Crystal, Symmetry, System, Functional, Remark, Result
amorphous InGaZnO₄ with a surface OH density of 6.9 nm⁻², -, "C atom (bonded to 3 H and N; one of 8 alike) of intact adsorbed Sn(NMe2)4, surface coverage 0.86 nm⁻²", r²SCAN ΔSCF on r²SCAN+rVV10 geometries, "not checked against measurements; one small patch, and a learned potential made the glass; the surface is metastable, as it has a lower form; at best metastable, as a reacted form is lower", "C 1s BE shift vs. C bonded to 3 H and N in Sn(NMe2)4(g) -0.41 eV; initial-state term of the carbon 1s core-level shift (CLS), taking carbon bonded to 3 H and N in an isolated Sn[N(CH₃)₂]₄ molecule as zero 0.83 eV; final-state (screening) part of the C 1s shift (relative to C bonded to 3 H and N in gaseous Sn(NMe2)4) -1.24 eV"
bare β-Ga₂O₃ (010) surface, -, "C atom (in C5HF6O2; bonded to 3 F and C; C-F 1.33 to 1.35 Å, C-C 1.56 Å) of reacted hexafluoroacetylacetone (enol) (split into C5HF6O2 (on Ga and O) and H (on O)), surface coverage 0.73 nm⁻²", HSE06 ΔSCF on r²SCAN+rVV10 geometries, "not checked against measurements; the surface is metastable, as it has a lower form; other products may be lower", "C 1s photoelectron binding-energy shift ΔE_b measured from the C of a free hexafluoroacetylacetone (Hhfac) molecule that is bonded to 3 F and C at heavy-atom distances of 1.32, 1.34, 1.35 and 1.54 Å -1.36 eV"
α-cristobalite SiO₂(101) surface with 4.9 Si-CH₃ groups per nm², -, "C atom (in C5H8O2; bonded to 3 H and C; one of 2 alike) of reacted acetylacetone (enol) (turned into C6H11O2 (with CH3 from the slab, on Si)), surface coverage 0.61 nm⁻²", r²SCAN ΔSCF on r²SCAN+rVV10 geometries, not checked against measurements; other products may be lower, "C 1s core-level shift (CLS) referenced to the C atom bonded to 3 H and one C, 1.49 Å from the adjacent heavy atom, in an isolated acetylacetone molecule -1.73 eV; initial-state part of the C 1s shift (relative to C bonded to 3 H and C in gaseous Hacac, 1.49 Å from its heavy neighbour) -0.76 eV; final-state (screening) part of the C 1s shift (relative to C bonded to 3 H and C in gaseous Hacac, 1.49 Å from its heavy neighbour) -0.97 eV"
"bare NiSi(010), in the setting Pnma, whose b is the shortest axis", -, "C atom (bonded to 2 C and N; one of 2 alike) of intact adsorbed benzotriazole, coverage 0.89 per nm²", PBEsol ΔSCF on r²SCAN+rVV10 geometries, "not checked against measurements; the thin slab distorts; the surface is metastable, as it has a lower form", "core-level C 1s binding-energy shift (relative to C bonded to N and 2 C in gaseous benzotriazole, 1.38, 1.40 and 1.41 Å from its heavy neighbours, after adding the adsorbate-free surface's work function) -0.96 eV"
nitrogen-containing SiO₂ on the ±(0001) surfaces of 4H-SiC, -, C atom (bonded to 4 Si at 1.87 to 1.91 Å; 4.9 Å from the defect's centre; 3.8 Å into the 4H-SiC from the interface at the Si face (0001) of 4H-SiC) at interstitial H (charge -1; 7.1 Å into the 4H-SiC from the interface at the C face (000-1) of 4H-SiC) in a stack, PBEsol ΔSCF on HSE06 geometries, atoms' shifts narrowly missed their lab check; one small model of the interface, C 1s core-level shift relative to the same atom in the defect-free structure -0.28 eV; C 1s initial-state shift referenced to the same atom without the defect -0.29 eV; final-state term of ΔE_B(C 1s) relative to the same atom in the defect-free model 0.01 eV
"bare, unpassivated (100) MgO", -, "C atom (bonded to 3 H and C) of intact adsorbed acetic acid, surface coverage 0.71 nm⁻²", HSE06 ΔSCF on r²SCAN+rVV10 geometries, "not checked against measurements; at best metastable, as a reacted form is lower", C 1s CLS vs. the C site with 3 H and one C as bonded neighbors in gas-phase AcOH -0.63 eV
pristine α-Al₂O₃(0001), -, "C atom (bonded to 3 F and C) of intact adsorbed CF3COOH, surface coverage 0.73 nm⁻²", PBEsol ΔSCF on r²SCAN+rVV10 geometries, "not checked against measurements; at best metastable, as a reacted form is lower; a bond of the surface opens; less sure, as electrons probably drifted into a level that the hole pulls down", C 1s CLS vs. the C site with 3 F and one C as bonded neighbors in gas-phase CF₃COOH -1.60 eV
clean Ru(0001) surface, -, "C atom (bonded to 3 H and Si; one of 3 alike) of intact adsorbed SiMe3(OEt), surface coverage 0.99 nm⁻²", PBEsol ΔSCF on r²SCAN+rVV10 geometries, "not checked against measurements; at best metastable, as a reacted form is lower; the hole is probably overscreened in this small cell; a charge-transfer final state, so the main line may lie higher", "core-level C 1s binding-energy shift (relative to C bonded to 3 H and Si in gaseous SiMe3(OEt), after adding the adsorbate-free surface's work function) 0.36 eV"
β-Si3N4(0001) with 6.0 NH2 and 6.0 NH per nm², -, "C atom (in C4H12NSi; bonded to N and 3 C) of the adsorbed product of the step N-H* + SiH2(NHtBu)2 → N-SiH2(NHtBu)* + tBuNH2, coverage 0.67 per nm²", r²SCAN ΔSCF on r²SCAN+rVV10 geometries, not checked against measurements; the product may have lower forms, core-level C 1s binding-energy shift (relative to C bonded to N and 3 C in gaseous SiH2(NHtBu)2) -0.87 eV; initial-state part of the C 1s shift (relative to C bonded to N and 3 C in gaseous SiH2(NHtBu)2) -0.16 eV; final-state (screening) part of the C 1s shift (relative to C bonded to N and 3 C in gaseous SiH2(NHtBu)2) -0.71 eV
"bare, unpassivated (100) TiN", -, "C atom (bonded to 3 H and C; one of 3 alike) of intact adsorbed NEt3, surface coverage 0.86 nm⁻²", r²SCAN ΔSCF on r²SCAN+rVV10 geometries, not checked against measurements; the hole is probably overscreened in this small cell, "core-level C 1s binding-energy shift (relative to C bonded to 3 H and C in gaseous NEt3, after adding the adsorbate-free surface's work function) -1.29 eV; final-state (screening) part of the C 1s shift (relative to C bonded to 3 H and C in gaseous NEt3, after adding the adsorbate-free surface's work function) -2.18 eV"
"HfO₂(-111) (monoclinic, hydroxylated, 2.3 terminal OH nm⁻² + 2.3 bridging OH nm⁻²)", -, "C atom (in C12H27HfO3; bonded to 3 H and C; one of 9 alike) of the adsorbed product of the step O-H* + Hf(OtBu)4 → O-Hf(OtBu)3* + tBuOH, surface coverage 0.76 nm⁻²", r²SCAN ΔSCF on r²SCAN+rVV10 geometries, not checked against measurements; the product may have lower forms, core-level C 1s binding-energy shift (relative to C bonded to 3 H and C in gaseous Hf(OtBu)4) 0.17 eV; initial-state part of the C 1s shift (relative to C bonded to 3 H and C in gaseous Hf(OtBu)4) 0.92 eV; final-state (screening) part of the C 1s shift (relative to C bonded to 3 H and C in gaseous Hf(OtBu)4) -0.75 eV
carbon, Fd-3m, "selenium at a substitutional site, charge 0, atom: C with 3 C at 1.47 to 1.55 Å and 1 Se at 1.83 Å, 1.8 Å from the defect", HSE06 ΔSCF on r²SCAN geometries, such values missed their lab check, C 1s core-electron binding energy shift (ΔCEBE) relative to the pristine lattice -1.83 eV
Mo(110) with half a monolayer of O adsorbed at three-fold hollows in a (2×1) pattern, -, "C atom (bonded to 3 H and N; one of 8 alike) of intact adsorbed Hf(NMe2)4, surface coverage 0.89 nm⁻²", r²SCAN ΔSCF on r²SCAN+rVV10 geometries, "not checked against measurements; partly dissociated, with a bond stretched by over 18%; at best metastable, as a reacted form is lower; the hole is probably overscreened in this small cell; a charge-transfer final state, so the main line may lie higher", "C 1s core-level shift relative to C bonded to 3 H and N in gas-phase Hf(NMe2)4 (adsorbate-free surface's work function added) 0.30 eV; final-state (screening) part of the C 1s shift (relative to C bonded to 3 H and N in gaseous Hf(NMe2)4, after adding the adsorbate-free surface's work function) -1.05 eV"
"TiSi₂(001) (Strukturbericht C54, clean surface)", -, "C atom (bonded to H and 2 C, and to Si of the surface) of intact adsorbed pyrrole, surface coverage 0.64 nm⁻²", r²SCAN ΔSCF on r²SCAN+rVV10 geometries, "not checked against measurements; the thin slab distorts; the surface is metastable, as it has a lower form", "core-level C 1s binding-energy shift (relative to C bonded to H and 2 C in gaseous pyrrole, after adding the adsorbate-free surface's work function) -1.53 eV; initial-state part of the C 1s shift (relative to C bonded to H and 2 C in gaseous pyrrole, after adding the adsorbate-free surface's work function) 1.31 eV; final-state (screening) part of the C 1s shift (relative to C bonded to H and 2 C in gaseous pyrrole, after adding the adsorbate-free surface's work function) -2.84 eV"
bare RuAl(110), -, "C atom (bonded to 3 H and C; one of 2 alike) of intact adsorbed ZnEt2, coverage 1.00 per nm²", r²SCAN ΔSCF on r²SCAN+rVV10 geometries, "not checked against measurements; at best metastable, as a reacted form is lower", "ΔE_B(C 1s) relative to C bonded to 3 H and C in ZnEt2(g), after adding the adsorbate-free surface's work function Φ -1.25 eV; initial-state part of the C 1s shift (relative to C bonded to 3 H and C in gaseous ZnEt2, after adding the adsorbate-free surface's work function) 0.97 eV; final-state (screening) part of the C 1s shift (relative to C bonded to 3 H and C in gaseous ZnEt2, after adding the adsorbate-free surface's work function) -2.22 eV"
clean (100) surface of silicon with p(2×2) ordering of buckled dimers, -, "C atom (bonded to 2 C and O) of intact adsorbed acetylacetone (enol), surface coverage 0.85 nm⁻²", PBEsol ΔSCF on r²SCAN+rVV10 geometries, "not checked against measurements; at best metastable, as a reacted form is lower; less sure, as electrons probably drifted into a level that the hole pulls down", "C 1s CLS (ref. C in gas-phase acacH, bonded to O and 2 C, heavy-neighbour distances 1.25, 1.43 and 1.50 Å) -1.81 eV"